{"formula": "rhombohedral AsI3", "sg": "No. 148", "case": "-1% uniaxial strain along [1-100]", "xc": "r²SCAN+D3(BJ)", "lattice constant a [Å]": 7.142, "lattice constant c [Å]": 20.67, "density [g/cm³]": 4.941, "mean distance to the nearest neighbour [Å]": 2.673, "shortest distance from As to its first shell of neighbours [Å]": 2.672, "longest distance from As to its first shell of neighbours [Å]": 3.198, "experimental value": "unstrained AsI3 (hR8, R-3): a = 7.18 Å; unstrained AsI3 (hexagonal, R-3): density = 4.73 g/cm³ (298 K)"}
{"formula": "trigonal Cu2GaAl2", "sg": "No. 156", "case": "at 8 GPa", "xc": "PBEsol", "lattice constant a [Å]": 4.012, "lattice constant c [Å]": 4.866, "density [g/cm³]": 6.138, "mean distance to the nearest neighbour [Å]": 2.397, "shortest distance from Al to its first shell of neighbours [Å]": 2.392, "longest distance from Al to its first shell of neighbours [Å]": 2.890}
{"formula": "monoclinic ordered Cd0.25Zn0.75Te", "sg": "No. 8", "case": "-0.75% biaxial strain in the (001) plane", "xc": "PBEsol", "lattice constant a [Å]": 14.37, "lattice constant b [Å]": 4.326, "lattice constant c [Å]": 7.618, "density [g/cm³]": 5.822, "mean distance to the nearest neighbour [Å]": 2.638, "shortest distance from Cd to its first shell of neighbours [Å]": 2.770}
{"formula": "monoclinic Ag2PdSn", "sg": "No. 6", "case": "+1.6% uniaxial strain along [100]", "xc": "PBE", "lattice constant a [Å]": 5.317, "lattice constant b [Å]": 4.739, "lattice constant c [Å]": 5.839, "density [g/cm³]": 9.953, "mean distance to the nearest neighbour [Å]": 2.832, "shortest distance from Ag to its first shell of neighbours [Å]": 2.862}
{"formula": "rhombohedral Zr5AsPTe4", "sg": "No. 160", "case": "+2% biaxial strain in the (0001) plane", "xc": "PBE+D3(BJ)", "lattice constant a [Å]": 3.869, "lattice constant c [Å]": 59.86, "density [g/cm³]": 6.884, "mean distance to the nearest neighbour [Å]": 2.759, "shortest distance from Zr to its first shell of neighbours [Å]": 2.595, "longest distance from Zr to its first shell of neighbours [Å]": 2.972}
{"formula": "trigonal TiNb2CN2", "sg": "No. 164", "xc": "PBEsol", "lattice constant a [Å]": 3.076, "lattice constant c [Å]": 7.540, "density [g/cm³]": 7.356, "mean distance to the nearest neighbour [Å]": 2.154}
{"formula": "tetragonal KLaTi2O6", "sg": "No. 123", "case": "-0.8% biaxial strain in the (001) plane", "xc": "PBE", "lattice constant a [Å]": 3.902, "lattice constant c [Å]": 7.933, "density [g/cm³]": 5.083, "mean distance to the nearest neighbour [Å]": 2.110, "shortest distance from La to its first shell of neighbours [Å]": 2.668, "longest distance from La to its first shell of neighbours [Å]": 2.759}
{"formula": "chalcopyrite MgSiN2", "sg": "No. 122", "case": "+1.6% uniaxial strain along [001]", "xc": "PBE", "lattice constant a [Å]": 4.600, "lattice constant c [Å]": 8.211, "density [g/cm³]": 3.074, "mean distance to the nearest neighbour [Å]": 1.852, "shortest distance from N to its first shell of neighbours [Å]": 1.766, "longest distance from N to its first shell of neighbours [Å]": 1.766, "experimental value": "unstrained MgSiN2 (Pna21): density = 3140 kg/m³, or 3.14 g/cm³ (ceramic, 300 K)"}
{"formula": "In3GaAs4", "sg": "P-43m", "xc": "PBE", "lattice constant a [Å]": 6.078, "density [g/cm³]": 5.278, "mean distance to the nearest neighbour [Å]": 2.580, "shortest distance from In to its first shell of neighbours [Å]": 2.669, "longest distance from In to its first shell of neighbours [Å]": 2.669}
{"formula": "EuSn2Ge3", "sg": "Pbcm", "xc": "PBE+U", "lattice constant a [Å]": 13.07, "lattice constant b [Å]": 6.302, "lattice constant c [Å]": 7.721}
{"formula": "rhombohedral Ag2Cu2Al", "sg": "No. 160", "xc": "PBEsol", "lattice constant a [Å]": 2.785, "lattice constant c [Å]": 32.05, "density [g/cm³]": 8.555, "mean distance to the nearest neighbour [Å]": 2.595, "shortest distance from Al to its first shell of neighbours [Å]": 2.538, "longest distance from Al to its first shell of neighbours [Å]": 2.785}
{"formula": "monoclinic InGa2Al3N6", "sg": "No. 8", "xc": "r²SCAN", "lattice constant a [Å]": 16.69, "lattice constant b [Å]": 3.191, "lattice constant c [Å]": 5.193, "density [g/cm³]": 5.034, "mean distance to the nearest neighbour [Å]": 1.913, "β of the conventional cell [°]": 90.16}
{"formula": "orthorhombic Ti2TaNi2PdGe3", "sg": "No. 38", "case": "-1.5% biaxial strain in the (001) plane", "xc": "PBEsol", "lattice constant a [Å]": 3.653, "lattice constant b [Å]": 10.57, "lattice constant c [Å]": 6.515, "density [g/cm³]": 9.484, "mean distance to the nearest neighbour [Å]": 2.437, "shortest distance from Ta to its first shell of neighbours [Å]": 2.593}
{"formula": "orthorhombic ordered Mg0.2Zn0.8O", "sg": "No. 44", "case": "+2.4% uniaxial strain along [010]", "xc": "r²SCAN", "lattice constant a [Å]": 3.245, "lattice constant b [Å]": 16.51, "lattice constant c [Å]": 4.444, "density [g/cm³]": 5.102, "mean distance to the nearest neighbour [Å]": 1.974, "shortest distance from O to its first shell of neighbours [Å]": 1.958}
{"formula": "monoclinic ordered Hg0.125Zn0.875Te", "sg": "No. 6", "xc": "r²SCAN", "lattice constant a [Å]": 7.555, "lattice constant b [Å]": 4.363, "lattice constant c [Å]": 14.47, "density [g/cm³]": 5.934, "mean distance to the nearest neighbour [Å]": 2.654, "β of the conventional cell [°]": 100.0}
{"formula": "tetragonal Ag3VO4", "sg": "No. 121", "xc": "r²SCAN", "lattice constant a [Å]": 4.972, "lattice constant c [Å]": 9.817, "density [g/cm³]": 6.002, "mean distance to the nearest neighbour [Å]": 1.946}
{"formula": "trigonal ordered WSe0.25Te1.75", "sg": "No. 156", "case": "+1% biaxial strain in the (0001) plane", "xc": "rev-vdW-DF2", "lattice constant a [Å]": 3.541, "lattice constant c [Å]": 27.84, "density [g/cm³]": 9.381, "mean distance to the nearest neighbour [Å]": 2.713, "shortest distance from Te to its first shell of neighbours [Å]": 2.737, "longest distance from Te to its first shell of neighbours [Å]": 2.745}
{"formula": "orthorhombic MgSn2O4", "sg": "No. 74", "xc": "LDA", "lattice constant a [Å]": 6.212, "lattice constant b [Å]": 6.928, "lattice constant c [Å]": 8.724, "density [g/cm³]": 5.763, "mean distance to the nearest neighbour [Å]": 2.084, "shortest distance from Sn to another atom [Å]": 2.065}
{"formula": "tetragonal ordered Sn0.75Ge0.25", "sg": "No. 115", "xc": "PBE", "lattice constant a [Å]": 4.551, "lattice constant c [Å]": 6.448, "density [g/cm³]": 5.332, "mean distance to the nearest neighbour [Å]": 2.760, "shortest distance from Sn to its first shell of neighbours [Å]": 2.730, "longest distance from Sn to its first shell of neighbours [Å]": 2.849}
{"formula": "rhombohedral ScAlO3", "sg": "No. 161", "case": "+2.4% uniaxial strain along [11-20]", "xc": "PBE", "lattice constant a [Å]": 5.108, "lattice constant c [Å]": 13.26, "density [g/cm³]": 3.925, "mean distance to the nearest neighbour [Å]": 1.932, "shortest distance from Al to its first shell of neighbours [Å]": 1.886, "longest distance from Al to its first shell of neighbours [Å]": 2.022, "experimental value": "unstrained ScAlO3 (perovskite, Pnma): density = 4.28 g/cm³"}
{"formula": "trigonal Pb2Si3C4Ge", "sg": "No. 156", "case": "-0.75% biaxial strain in the (0001) plane", "xc": "rev-vdW-DF2", "lattice constant a [Å]": 3.173, "lattice constant c [Å]": 17.10, "density [g/cm³]": 6.898, "mean distance to the nearest neighbour [Å]": 2.074, "shortest distance from Si to its first shell of neighbours [Å]": 1.854, "longest distance from Si to its first shell of neighbours [Å]": 1.931}
{"formula": "cubic SnTe2", "sg": "No. 227", "xc": "LDA", "lattice constant a [Å]": 11.24, "density [g/cm³]": 6.999, "mean distance to the nearest neighbour [Å]": 2.959}
{"formula": "trigonal SnGe4Si", "sg": "No. 156", "case": "-0.75% biaxial strain in the (11-20) plane", "xc": "PBE", "lattice constant a [Å]": 4.127, "lattice constant c [Å]": 10.09, "density [g/cm³]": 4.850, "mean distance to the nearest neighbour [Å]": 2.483, "shortest distance from Ge to its first shell of neighbours [Å]": 2.404, "longest distance from Ge to its first shell of neighbours [Å]": 2.664}
{"formula": "orthorhombic GdAgSiO4", "sg": "No. 62", "xc": "PBE+U", "lattice constant a [Å]": 11.50, "lattice constant b [Å]": 6.568, "lattice constant c [Å]": 5.355}
{"formula": "trigonal ordered Hg0.5Mg0.5S", "sg": "No. 156", "case": "-2% uniaxial strain along [0001]", "xc": "PBE", "lattice constant a [Å]": 4.172, "lattice constant c [Å]": 6.574, "density [g/cm³]": 4.843, "mean distance to the nearest neighbour [Å]": 2.497, "shortest distance from Mg to its first shell of neighbours [Å]": 2.463, "longest distance from Mg to its first shell of neighbours [Å]": 2.492}
{"formula": "monoclinic Sn3GeSi8", "sg": "No. 8", "case": "-1% uniaxial strain along [010]", "xc": "PBEsol", "lattice constant a [Å]": 15.03, "lattice constant b [Å]": 3.991, "lattice constant c [Å]": 9.697, "density [g/cm³]": 3.880, "mean distance to the nearest neighbour [Å]": 2.417, "shortest distance from Sn to its first shell of neighbours [Å]": 2.538}
{"formula": "orthorhombic NaLiO8Cl2", "sg": "No. 38", "case": "-1.2% biaxial strain in the (100) plane", "xc": "PBE", "lattice constant a [Å]": 7.017, "lattice constant b [Å]": 6.728, "lattice constant c [Å]": 6.838, "density [g/cm³]": 2.354, "mean distance to the nearest neighbour [Å]": 1.594, "shortest distance from Li to its first shell of neighbours [Å]": 2.188}
{"formula": "orthorhombic MgMn2O4", "sg": "No. 70", "xc": "PBE+U", "lattice constant a [Å]": 8.172, "lattice constant b [Å]": 8.235, "lattice constant c [Å]": 9.425}
{"formula": "Al", "sg": "Fm-3m", "case": "at 16 GPa", "xc": "r²SCAN", "lattice constant a [Å]": 3.821, "density [g/cm³]": 3.214, "mean distance to the nearest neighbour [Å]": 2.702, "shortest distance from Al to its first shell of neighbours [Å]": 2.702, "longest distance from Al to its first shell of neighbours [Å]": 2.702, "change in volume [%]": -12.15, "experimental value": "Al (Fm-3m) at ambient pressure: a = 4.05 Å (298 K, 99.996% purity); Al (fcc, Fm-3m) at ambient pressure: density = 2.7 g/cm³"}
{"formula": "monoclinic ZrPtAs2Cl2", "sg": "No. 10", "xc": "r²SCAN+D3(BJ)", "lattice constant a [Å]": 6.123, "lattice constant b [Å]": 3.913, "lattice constant c [Å]": 6.254, "density [g/cm³]": 6.434, "mean distance to the nearest neighbour [Å]": 2.480, "β of the conventional cell [°]": 119.1}
{"formula": "orthorhombic Ta2Mo2Co11Ni", "sg": "No. 38", "xc": "PBEsol", "lattice constant a [Å]": 8.138, "lattice constant b [Å]": 5.080, "lattice constant c [Å]": 8.761, "density [g/cm³]": 11.56, "mean distance to the nearest neighbour [Å]": 2.454, "shortest distance from Ta to its first shell of neighbours [Å]": 2.525}
{"formula": "trigonal Ga3PSb2", "sg": "No. 156", "case": "+2% uniaxial strain along [11-20]", "xc": "PBEsol", "lattice constant a [Å]": 4.169, "lattice constant c [Å]": 10.19, "density [g/cm³]": 5.168, "mean distance to the nearest neighbour [Å]": 2.498, "shortest distance from Sb to its first shell of neighbours [Å]": 2.594, "longest distance from Sb to its first shell of neighbours [Å]": 2.651}